According to DFT (PBEsol), the neutral Cr vacancy in cubic Cr₄GeSe₈ (#216) (vs. pure elements, 26 atoms/cell) has a defect formation energy of 1.8 eV.
At the r2SCAN meta-GGA level, the neutral S vacancy in tetragonal In₂CuMnS₄ (#121) (vs. pure elements, 32 atoms/cell) shows a defect formation energy of 0.9 eV.
At the r2SCAN meta-GGA level, the neutral Ti vacancy (site 2 of 2) in hexagonal Ti₄GeC₂P (#187) (vs. pure elements, 32 atoms/cell) shows a defect formation energy of 5.1 eV.
At the r2SCAN+SOC level, a neutral N interstitial in PdAg (P-6m2) (36-atom cell, Pd-rich) shows a defect formation energy of 2.0 eV.
At the vdW-DF2 level, the neutral Ba vacancy in tetragonal BaAl₂Sn₂ (#139) (vs. pure elements, 25 atoms/cell) (remark: doubtful: it includes the strain energy of another functional's geometry) shows a defect formation energy of 1.6 eV.
At the HSE06 hybrid DFT level, the neutral Al vacancy in cubic V₆AlSn (#200) (vs. pure elements, 32 atoms/cell) (remark: doubtful: it includes the strain energy of another functional's geometry) shows a defect formation energy of 3.9 eV.
At the HSE06 hybrid DFT level, the neutral Nb vacancy (site 1 of 2) in trigonal Hf₂TaNb₃C₆ (#164) (vs. pure elements, 36 atoms/cell) (remark: doubtful: it includes the strain energy of another functional's geometry) shows a defect formation energy of 6.6 eV.
At the r2SCAN meta-GGA level, the neutral Ni vacancy in hexagonal Y₅NiPb₃ (#193) (vs. pure elements, 36 atoms/cell) shows a defect formation energy of 0.1 eV.
According to MS-PBEl, a neutral Ga vacancy (next to 1 As and 3 P) in In2GaP2As (Pm) (24-atom cell, from the pure elements) (remark: doubtful: it includes the strain energy of another functional's geometry) has a defect formation energy of 4.0 eV.
At the PET-MAD-S 1.6 (machine-learned potential) level, the neutral Ru vacancy in tetragonal RuCu₂Al₃ (#123) (vs. pure elements, 24 atoms/cell) shows a defect formation energy of 1.9 eV.
At the DFT (PBEsol) level, the neutral Sn vacancy (12-fold site) in monoclinic Sr₃In₈Sn₃ (#12) (vs. pure elements, 28 atoms/cell) shows a defect formation energy of 0.7 eV.
At the PET-OMat-S (machine-learned potential) level, a neutral Si vacancy (next to 8 Mo and 2 Ta) in TaMo4Si3 (C2/c) (32-atom cell, from the pure elements) shows a defect formation energy of 3.2 eV.
At the r2SCAN meta-GGA level, the neutral Si vacancy in tetragonal CaPt₂ZnSi (#129) (vs. pure elements, 30 atoms/cell) shows a defect formation energy of 2.0 eV.
At the r2SCAN meta-GGA level, a neutral native Li interstitial in orthorhombic Cs₂LiBi (#63) (vs. pure elements, 32 atoms/cell) shows a defect formation energy of 1.0 eV.
According to BEEF-vdW, a neutral Zr antisite on the Zn site (next to 4 Al, 4 Zn and 4 Zr) in orthorhombic Zr₂Zn₃Al₃ (#47) (vs. pure elements, 32 atoms/cell) (remark: doubtful: it includes the strain energy of another functional's geometry) has a defect formation energy of 1.5 eV.
According to r2SCAN+SOC, a neutral Pd-on-Zr antisite in ZrPdSb (Pnma) (24-atom cell, from the pure elements) (remark: doubtful: it includes the strain energy of another functional's geometry) has a defect formation energy of 1.3 eV.
At the r2SCAN+SOC level, a neutral Ca interstitial in Ca2Zn3Ga4Al (P-4m2) (30-atom cell, from the pure elements) (remark: doubtful: it includes the strain energy of another functional's geometry) shows a defect formation energy of 2.6 eV.
At the DFT (PBEsol) level, the neutral N vacancy in tetragonal AcZn₂VN₄ (#121) (vs. pure elements, 32 atoms/cell) shows a defect formation energy of 2.2 eV.
According to HSE06 hybrid DFT, a neutral native Pb interstitial in orthorhombic PbHgZn₂Te₄ (#25) (vs. pure elements, 32 atoms/cell) has a defect formation energy of 1.5 eV.
According to DFT (PBEsol), the neutral P vacancy in rhombohedral Na₂Li₂SrP₂ (#166) (vs. pure elements, 49 atoms/cell) has a defect formation energy of 3.3 eV.
According to r2SCAN meta-GGA, a neutral Hf vacancy (14-fold site) in Hf6Zr2Mn (P-62m) (27-atom cell, from the pure elements) has a defect formation energy of 2.7 eV.
At the PET-MAD-S 1.6 (machine-learned potential) level, a neutral Si-on-Sn antisite in SnSi5CGe5 (Pmm2) (48-atom cell, from the pure elements) shows a defect formation energy of -0.5 eV.
At the BEEF-vdW level, the neutral Ni vacancy in tetragonal Co₄PtNi₄ (#139) (vs. pure elements, 27 atoms/cell) (remark: doubtful: it includes the strain energy of another functional's geometry) shows a defect formation energy of 1.5 eV.
According to HSE06 hybrid DFT, a neutral Na antisite on the K site in rhombohedral KNa₂Ag₃P₂ (#166) (vs. pure elements, 32 atoms/cell) (remark: doubtful: it includes the strain energy of another functional's geometry) has a defect formation energy of 0.4 eV.